First-principles data

BaPbHgO2Cl2 (space group Cm); HSE06 hybrid DFT; electron effective mass: 0.80 electron masses
Cu4Zn2SiGeS8 (space group Amm2); DFT-LDA; electron effective mass: 0.17 electron masses
CsAlAsH (space group P3m1), +1.6% biaxial strain in the (0001) plane; HSE06 hybrid DFT; electron effective mass: 0.18 electron masses
C6H8B2Te4 (space group P-1), at 2 GPa; r²SCAN+D3(BJ); electron effective mass: 0.88 electron masses
hexagonal WO3 (space group P6/mmm), -1% biaxial strain in the (11-20) plane; LAK; electron effective mass: 0.30 electron masses; vs experimental value: unstrained WO3 (P21/c): electron mass = 0.9 m_e (298 K, approximate value)
AlB5N5As (space group P-6m2); r²SCAN+D3(BJ); electron effective mass: 0.09 electron masses
C8H10N2O6 (space group P1), at 4.5 GPa; PBEsol+D3(BJ) (remark: doubtful); electron effective mass: 3.79 electron masses
Bi2GeO5 (space group Cmc21), -3.6% uniaxial strain along [010]; r2SCAN meta-GGA; electron effective mass: 0.53 electron masses
Na2TeF6 (space group P-31c); DFT-LDA; electron effective mass: 1.72 electron masses
Cu2ZnSiS4 (space group Pmn21), +3% uniaxial strain along [010]; r2SCAN meta-GGA; electron effective mass: 0.24 electron masses
BaLi2GeSSe3 (space group P1); GGA-PBEsol (remark: doubtful: it relaxed to a cell whose proportions differ from the given one's by over 8%); electron effective mass: 0.38 electron masses
C20H17N3O3 (space group P1); TPSS (remark: doubtful); electron effective mass: 4.99 electron masses
CdTiN2 (space group Pna21); SG4; electron effective mass: 1.53 electron masses
Mg4MnSe4Te (space group I-4); r2SCAN meta-GGA; electron effective mass: 0.20 electron masses
MgSbSe3 (space group R-3); r²SCAN+D3(BJ); electron effective mass: 0.51 electron masses
Lu2S2Te (space group Immm); GGA-PBEsol (remark: doubtful); electron effective mass: 0.55 electron masses
Mg2Sc2S3Te2 (space group P-3m1); rev-vdW-DF2; electron effective mass: 1.99 electron masses
Rb4Te3Se (space group Pm), -1.5% biaxial strain in the (001) plane; HSE06 hybrid DFT; electron effective mass: 0.80 electron masses
Cs2Eu2AsSb (space group P4mm); HSE06 hybrid DFT (remark: doubtful); electron effective mass: 1.18 electron masses
Sc2Se2Te (space group Immm), +0.5% biaxial strain in the (001) plane; mBJ; electron effective mass: 0.78 electron masses
CsRb2Ag3As2 (space group R-3m), -4.5% biaxial strain in the (0001) plane, other dimensions held; HSE06 hybrid DFT; electron effective mass: 0.28 electron masses
BaTi2SnO6 (space group P4/mmm); r2SCAN meta-GGA (remark: doubtful); electron effective mass: 0.67 electron masses
MgGa2SSe3 (space group P1); HSE06 hybrid DFT; electron effective mass: 0.22 electron masses
C9H5N (space group P-1); rVV10 (remark: doubtful); electron effective mass: 2.04 electron masses
PbCoF4 (space group C2/m); r2SCAN meta-GGA (remark: doubtful: two programs disagree under PBEsol); electron effective mass: 5.30 electron masses
CsSrCaO6Br (space group R3); r2SCAN meta-GGA; electron effective mass: 0.91 electron masses
C18H8N4O2 (space group C2/m), at 2 GPa; HSE06+D3 (remark: doubtful); electron effective mass: 1.25 electron masses
C6H6N2O2Te (space group P-1), +2% biaxial strain in the (001) plane, other dimensions held; rVV10; electron effective mass: 2.12 electron masses
GaSc2N3 (space group Amm2), on the lattice of GaAl2N3; r2SCAN meta-GGA; electron effective mass: 0.56 electron masses
calcium oxide (CaO), -3.6% biaxial strain in the (110) plane, other dimensions held; GGA-PBEsol; electron effective mass: 0.52 electron masses; vs experimental value: unstrained CaO (phase not stated): electron mass = 0.5 m_e (700 K, Hall mobility)
Sn5GeN8 (space group R-3m); AM05; electron effective mass: 0.10 electron masses
PbTaNO2 (space group P4mm); GGA-PBEsol (remark: doubtful); electron effective mass: 0.50 electron masses